Computed values

When sodium monouranate [Pbam, #55] is calculated with an optimally tuned hybrid (PBE-based), the tuned fraction of short-range exact exchange is 23.2 % and the quadratic spread of the Wannier function used to tune the functional is 1.06 Å². When BaLa₂PdO₅ [P4/mbm, #127] is calculated with an optimally tuned hybrid (PBE-based), the tuned fraction of short-range exact exchange is 22.5 % and the quadratic spread of the Wannier function used to tune the functional is 1.58 Å². When enargite-type copper(I) tetrathiophosphate is calculated with an optimally tuned hybrid (PBE-based), the tuned fraction of short-range exact exchange is 24.3 % and the quadratic spread of the Wannier function used to tune the functional is 3.50 Å². We ran an optimally tuned hybrid (PBE-based) on MgHgTe₂ [R3m, #160] and found that its tuned fraction of short-range exact exchange is 40.0 % and its quadratic spread of the Wannier function used to tune the functional is 2.99 Å². We ran an optimally tuned hybrid (PBE-based) on Cs₅Ga₃Se₇ [C2/m, #12] and found that its tuned fraction of short-range exact exchange is 36.5 % and its quadratic spread of the Wannier function used to tune the functional is 2.89 Å². When SrCaLaBiO₆ [Pc, #7] is calculated with an optimally tuned hybrid (PBE-based), the tuned fraction of short-range exact exchange is 22.0 % and the quadratic spread of the Wannier function used to tune the functional is 1.70 Å². We ran an optimally tuned hybrid (PBE-based) on Ba2ZrS4 [I4/mmm] and found that its tuned fraction of short-range exact exchange is 29.4 % and its quadratic spread of the Wannier function used to tune the functional is 2.69 Å². When Ag₂MgSiTe₄ [I4̄2m, #121] is calculated with an optimally tuned hybrid (PBE-based), the tuned fraction of short-range exact exchange is 33.7 % and the quadratic spread of the Wannier function used to tune the functional is 3.18 Å². We ran an optimally tuned hybrid (PBE-based) on GaAl2N3 [Cm] and found that its tuned fraction of short-range exact exchange is 26.4 % and its quadratic spread of the Wannier function used to tune the functional is 1.37 Å². We ran an optimally tuned hybrid (PBE-based) on Na₂Lu₂B₂TeO₁₀ [P2₁/c, #14] and found that its tuned fraction of short-range exact exchange is 27.6 % and its quadratic spread of the Wannier function used to tune the functional is 1.10 Å². We ran an optimally tuned hybrid (PBE-based) on K₂AsS₃ [C2/m, #12] and found that its tuned fraction of short-range exact exchange is 33.4 % and its quadratic spread of the Wannier function used to tune the functional is 3.06 Å². We ran an optimally tuned hybrid (PBE-based) on I-phase copper(I) tetrathiomolybdate and found that its tuned fraction of short-range exact exchange is 18.9 % and its quadratic spread of the Wannier function used to tune the functional is 2.45 Å². We ran an optimally tuned hybrid (PBE-based) on hafnium(IV) oxide [P3̄m1, #164] and found that its tuned fraction of short-range exact exchange is 27.8 % and its quadratic spread of the Wannier function used to tune the functional is 1.16 Å². When KZnAs [P6₃/mmc, #194] is calculated with an optimally tuned hybrid (PBE-based), the tuned fraction of short-range exact exchange is 29.5 % and the quadratic spread of the Wannier function used to tune the functional is 3.72 Å². We ran an optimally tuned hybrid (PBE-based) on Tl₂PbZrS₄ [C2/c, #15] and found that its tuned fraction of short-range exact exchange is 21.8 % and its quadratic spread of the Wannier function used to tune the functional is 4.99 Å². We ran an optimally tuned hybrid (PBE-based) on Sr(SH)Br [P6₃mc, #186] and found that its tuned fraction of short-range exact exchange is 46.4 % and its quadratic spread of the Wannier function used to tune the functional is 1.96 Å².